Simulation summary

HgAg2GeTe2Se2 (C2, #5) | GW (G₀W₀@HSE06) | calculated minimum direct energy gap 0.72 eV | quasiparticle renormalization factor Z at the VBM 0.74 | QP weight at the CBM 0.75 | calculated band gap with SOC 0.63 eV | calculated minimum direct band gap with spin-orbit coupling 0.63 eV
In2SrTe2Se2 (Cccm, #66) | HSE06 | calculated minimum direct energy gap 2.57 eV | calculated band gap with SOC 2.06 eV | calculated minimum direct band gap with spin-orbit coupling 2.45 eV
KSeBr3 (P21/m) | HSE06 | calculated minimum direct energy gap 2.89 eV | calculated band gap with SOC 2.74 eV
Rb2BaCdP2 (Pmc21) | HSE06 | calculated minimum direct energy gap 0.80 eV | calculated band gap with SOC 0.75 eV
Pu2ScCs3Se6 (C2/m, #12) | HSE06 | calculated minimum direct energy gap 2.44 eV
Pa3K4Si4O17 (C2/m, #12) | r2SCAN | calculated minimum direct energy gap 0.07 eV | calculated band gap with SOC 0.05 eV
Cr4FeMgO8 (Cm, #8) | HSE06 | calculated minimum direct energy gap 2.81 eV
orthorhombic NH4H2PO4 | HSE06 | calculated minimum direct energy gap 7.28 eV | calculated band gap with SOC 7.16 eV [measured: NH4H2PO4 (I-42d): optical gap = 6.8 eV (approximate one-photon absorption edge)]